Computed values

## LaHfNi2Si2 [P-3m1]
r²SCAN results
absorption cross section per unit volume of a small sphere in water from 400 to 700 nm: 14 μm²/μm³
absorption cross section per unit volume of a small sphere in water from 700 to 1350 nm: 6.8 μm²/μm³

## Sc5RuGa4 [P4/mmm]
r²SCAN results
absorption cross section per unit volume of a small sphere in water from 400 to 700 nm: 12 μm²/μm³
absorption cross section per unit volume of a small sphere in water from 700 to 1350 nm: 3.2 μm²/μm³

## ordered Mg1.5Zn0.5Ga [Ibam]
r²SCAN results
absorption cross section per unit volume of a small sphere in water from 400 to 700 nm: 6.6 μm²/μm³
absorption cross section per unit volume of a small sphere in water from 700 to 1350 nm: 4.3 μm²/μm³

## Ba4Bi2N [I4/mmm]
r²SCAN+rVV10 results
absorption cross section per unit volume of a small sphere in water from 400 to 700 nm: 11 μm²/μm³
absorption cross section per unit volume of a small sphere in water from 700 to 1350 nm: 7.3 μm²/μm³

## Sc2Ru3Ga [R-3m]
r²SCAN results
absorption cross section per unit volume of a small sphere in water from 400 to 700 nm: 13 μm²/μm³
absorption cross section per unit volume of a small sphere in water from 700 to 1350 nm: 4.0 μm²/μm³

## Pd12Ga3Sb [P4/mmm]
r²SCAN results
absorption cross section per unit volume of a small sphere in water from 400 to 700 nm: 12 μm²/μm³
absorption cross section per unit volume of a small sphere in water from 700 to 1350 nm: 3.1 μm²/μm³

## In2Ta3Te6 [R32]
r²SCAN+rVV10 results
absorption cross section per unit volume of a small sphere in water from 400 to 700 nm: 9.3 μm²/μm³
absorption cross section per unit volume of a small sphere in water from 700 to 1350 nm: 2.8 μm²/μm³

## Co2Cu [P-3m1]
r²SCAN results
absorption cross section per unit volume of a small sphere in water from 400 to 700 nm: 15 μm²/μm³
absorption cross section per unit volume of a small sphere in water from 700 to 1350 nm: 3.6 μm²/μm³

## MgAg6Zn5 [Cmmm]
r²SCAN results
absorption cross section per unit volume of a small sphere in water from 400 to 700 nm: 22 μm²/μm³
absorption cross section per unit volume of a small sphere in water from 700 to 1350 nm: 0.69 μm²/μm³

## PdSb3 [Im-3]
r²SCAN+rVV10 results
absorption cross section per unit volume of a small sphere in water from 400 to 700 nm: 14 μm²/μm³
absorption cross section per unit volume of a small sphere in water from 700 to 1350 nm: 4.6 μm²/μm³

## Ca3Al2Ge2 [Immm]
r²SCAN results
absorption cross section per unit volume of a small sphere in water from 400 to 700 nm: 11 μm²/μm³
absorption cross section per unit volume of a small sphere in water from 700 to 1350 nm: 4.7 μm²/μm³

## Ta3V8Sn [P3m1]
r²SCAN results
absorption cross section per unit volume of a small sphere in water from 400 to 700 nm: 10 μm²/μm³
absorption cross section per unit volume of a small sphere in water from 700 to 1350 nm: 3.8 μm²/μm³

## ScNiPtSn [F-43m]
r²SCAN results
absorption cross section per unit volume of a small sphere in water from 400 to 700 nm: 17 μm²/μm³
absorption cross section per unit volume of a small sphere in water from 700 to 1350 nm: 7.2 μm²/μm³

## LaFeBN [P4/nmm]
r²SCAN results
absorption cross section per unit volume of a small sphere in water from 400 to 700 nm: 19 μm²/μm³
absorption cross section per unit volume of a small sphere in water from 700 to 1350 nm: 8.3 μm²/μm³

## Ti5Al2Sn [I4/mmm]
r²SCAN results
absorption cross section per unit volume of a small sphere in water from 400 to 700 nm: 16 μm²/μm³
absorption cross section per unit volume of a small sphere in water from 700 to 1350 nm: 4.9 μm²/μm³

## Ag3Au4 [I4/mmm]
r²SCAN results
absorption cross section per unit volume of a small sphere in water from 400 to 700 nm: 34 μm²/μm³
absorption cross section per unit volume of a small sphere in water from 700 to 1350 nm: 1.1 μm²/μm³